Computed values

Formula & Space group & Functional & Result \\
\hline
ordered Sr₀.₇₅Ca₀.₂₅O & Pm-3m & GGA-PBEsol & compression modulus 98 GPa \\
Cd1 Ni3 O4 & Pm-3n & GGA-PBEsol & average volume per atom 9.8 Å³/atom \\